formula  case  method  remark  net spin on all the O atoms [electrons]  net spin on all the Si atoms [electrons]  net spin on all the Zr atoms [electrons]
low quartz (silica)  point defect Zr_Si, -1 charge state, S = 1/2, symmetry close to C2  DD-PBE0 on HSE06 geometries  a lower, rearranged state exists  0.30  0.02  0.68